DFT results

At the WC level, Ti$_{2}$W$_{2}$AlC$_{3}$ (P3m1) shows a density of states N(E) averaged over approximately E$_{F}$ ± 0.4 eV of 0.292 states/eV per atom. At the WC level, Hf2Ti5N7 (C2/m) (C2/m order with 48% unlike pairs) shows a density of states N(E) averaged over approximately E$_{F}$ ± 0.4 eV of 0.421 states/eV per atom. At the rSCAN level, CsTe$_{2}$Se$_{6}$ (R-3m) shows a density of states N(E) averaged over approximately E$_{F}$ ± 0.4 eV of 0.450 states/eV per atom. According to PBE, HfVO4 (Pc) (+1.5% biaxial strain in the (010) plane) has a density of states N(E) averaged over approximately E$_{F}$ ± 0.4 eV of 0.302 states/eV per atom, a spin polarization P close to the Fermi level of 99.36 % and a largest local spin magnetic moment μ$_{spin}$ of 1.153 μ_B. At the GFN1-xTB (tight binding) level, trigonal Mo₃ReS₆Se₂ (P3m1) (remark: doubtful: it relaxed to a cell whose proportions differ from the given one's by over 8%) shows a density of states N(E) averaged over approximately E$_{F}$ ± 0.4 eV of 0.268 states/eV per atom. According to PBE, Nb$_{3}$VSe$_{4}$Te$_{4}$ (P3m1) (+2% (10-10) biaxial strain) has a density of states N(E) averaged over approximately E$_{F}$ ± 0.4 eV of 0.704 states/eV per atom, a spin polarization P close to the Fermi level of -3.27 % and a largest local spin magnetic moment μ$_{spin}$ of 1.178 μ_B. According to LAK, K$_{3}$NaCrCl$_{6}$ (R-3m) (at 4 gigapascals) has a density of states N(E) averaged over approximately E$_{F}$ ± 0.4 eV of 0.226 states/eV per atom, a spin polarization P close to the Fermi level of 100 % and a largest local spin magnetic moment μ$_{spin}$ of 3.750 μ_B. According to PBEsol, LaAl$_{2}$B (P6$_{2}$22) (uniaxial [11-20] strain of +2%, laterally clamped) has a density of states N(E) averaged over approximately E$_{F}$ ± 0.4 eV of 0.489 states/eV per atom. According to optB88-vdW, orthorhombic arsenic (at 2 gigapascals) has a density of states N(E) averaged over approximately E$_{F}$ ± 0.4 eV of 0.085 states/eV per atom. According to PBE, Mn$_{3}$IrN (P-4m2) has a density of states N(E) averaged over approximately E$_{F}$ ± 0.4 eV of 0.637 states/eV per atom and a largest local spin magnetic moment μ$_{spin}$ of 2.732 μ_B. At the PBEsol level, Nd$_{2}$PtO$_{4}$ (Cmmm) (in the unit cell of Nd$_{2}$NiO$_{4}$) shows a density of states N(E) averaged over approximately E$_{F}$ ± 0.4 eV of 1.538 states/eV per atom and a largest local spin magnetic moment μ$_{spin}$ of 2.891 μ_B. According to PBE, HfNb3O8 (Cmmm) has a density of states N(E) averaged over approximately E$_{F}$ ± 0.4 eV of 0.547 states/eV per atom.